La/W co-substituted anatase TiO$_{2}$ with 2 La and 1 W on the Ti sublattice per 8 f.u. (most favorable arrangement found, P1 symmetry, no external stress, a ≤ b in the ideal anatase frame) was studied in r2SCAN+rVV10 (remark: not checked against measurements; the anatase cell is probably only metastable; the anatase cell is partly reconstructed; another form of the cell is lower in this method; includes local shifts around the defects), where its mean Ti polar displacement ⟨u$_{a}$⟩ equals 0.002 Å, its site-averaged Ti polar displacement δ$_{b}$ equals 0.005 Å, its site-averaged Ti polar displacement δ$_{c}$ equals 0.002 Å and its P$_{ionic}$ from formal oxidation states equals 3.1 μC cm⁻².

Within LDA, SrTiO$_{3}$ (perovskite, 8 f.u. cell, 1 Ba in place of Sr, 1 Zr in place of Ti) (one quasi-random cell, stress-free, space group R3, pseudocubic axes a ≤ b ≤ c) (remark: not checked against measurements; omits the quantum motion that keeps real SrTiO3 non-polar; includes local shifts around the defects) is found to have a mean Ti polar displacement ⟨u$_{a}$⟩ of 0.061 Å, a site-averaged Ti polar displacement δ$_{b}$ of 0.061 Å and a site-averaged Ti polar displacement δ$_{c}$ of 0.061 Å.

perovskite SrTiO3 with 4 Ba for Sr in 8 formula units (one quasi-random cell, (110) film at -2% biaxial strain, space group Ama2, pseudocubic axes a ≤ b) was studied in LDA (remark: not checked against measurements; for one orientation of the dopants; omits the quantum motion that keeps real SrTiO3 non-polar; includes local shifts around the defects), where its mean Ti polar displacement ⟨u$_{a}$⟩ equals 0.060 Å, its site-averaged Ti polar displacement δ$_{b}$ equals 0.060 Å and its site-averaged Ti polar displacement δ$_{c}$ equals 0.000 Å.

Within r2SCAN+rVV10, BaTiO$_{3}$ (perovskite, 8 f.u. cell, 6 La in place of Ba, 6 Al in place of Ti) (one quasi-random cell, stress-free, space group Ama2, pseudocubic axes a ≤ b ≤ c) (remark: not checked against measurements; includes local shifts around the defects) is found to have a mean Ti polar displacement ⟨u$_{a}$⟩ of 0.000 Å, a site-averaged Ti polar displacement δ$_{b}$ of 0.006 Å, a site-averaged Ti polar displacement δ$_{c}$ of 0.006 Å and a P$_{ionic}$ from formal oxidation states of 0.8 μC cm⁻².

Within PBEsol, CaTiO$_{3}$ (perovskite, 8 f.u. cell, 1 Na in place of Ca, 1 F in place of O) (lowest-energy ordering sampled, stress-free Pm structure, pseudocubic axes labeled so that a ≤ b ≤ c) (remark: not checked against measurements; the perovskite cell's tilts and polarity may come from its cation order; includes local shifts around the defects) is found to have a mean Ti polar displacement ⟨u$_{a}$⟩ of 0.027 Å, a site-averaged Ti polar displacement δ$_{b}$ of 0.000 Å and a site-averaged Ti polar displacement δ$_{c}$ of 0.095 Å.

a coherent, periodic (110) multilayer of perovskite-phase SrTiO$_{3}$ and SrZrO$_{3}$ (2 then 2 cation planes, unstressed, s.g. Pc, a ≤ b in pseudocubic axes) was studied in LDA (remark: not checked against measurements; omits the quantum motion that keeps real SrTiO3 non-polar), where its mean Ti polar displacement ⟨u$_{a}$⟩ equals 0.008 Å, its site-averaged Ti polar displacement δ$_{b}$ equals 0.008 Å and its site-averaged Ti polar displacement δ$_{c}$ equals 0.138 Å.

Within LDA, rutile TiO2 with 1 Ga for Ti and 1 V for Ti in 16 formula units (lowest arrangement found, stress-free, space group Cm, the ideal rutile cell's axes a ≤ b) (remark: not checked against measurements; undoped rutile TiO2 comes out much too soft; includes local shifts around the defects) is found to have a mean Ti polar displacement ⟨u$_{a}$⟩ of 0.009 Å, a site-averaged Ti polar displacement δ$_{b}$ of 0.009 Å and a site-averaged Ti polar displacement δ$_{c}$ of 0.017 Å.

Within PBEsol, perovskite SrTiO$_{3}$ with 6 Sr replaced by Pb in a supercell of 8 formula units (one quasirandom cell at its zero-stress lattice parameters, P4mm space group, pseudocubic axes ordered a ≤ b ≤ c) (remark: not checked against measurements; omits the quantum motion that keeps real SrTiO3 non-polar; includes local shifts around the defects) is found to have a mean Ti polar displacement ⟨u$_{a}$⟩ of 0.000 Å, a site-averaged Ti polar displacement δ$_{b}$ of 0.000 Å and a site-averaged Ti polar displacement δ$_{c}$ of 0.275 Å.

(Y, P) co-doped rutile TiO$_{2}$ with 1 Y and 1 P on Ti sites in 16 formula units (most stable of the configurations tested, unstressed P1 structure, axes as in ideal rutile with a ≤ b) was studied in PBEsol (remark: not checked against measurements; the rutile cell can't hold a distortion that may lower it; undoped rutile TiO2 comes out much too soft; includes local shifts around the defects), where its mean Ti polar displacement ⟨u$_{a}$⟩ equals 0.014 Å, its site-averaged Ti polar displacement δ$_{b}$ equals 0.032 Å and its site-averaged Ti polar displacement δ$_{c}$ equals 0.058 Å.

a (111) superlattice of perovskite BaTiO3 and CaTiO3 (3 and 1 cation planes in turn, stress-free, space group P1, pseudocubic axes a ≤ b ≤ c) was studied in PBEsol (remark: not checked against measurements), where its mean Ti polar displacement ⟨u$_{a}$⟩ equals 0.002 Å, its site-averaged Ti polar displacement δ$_{b}$ equals 0.045 Å and its site-averaged Ti polar displacement δ$_{c}$ equals 0.191 Å.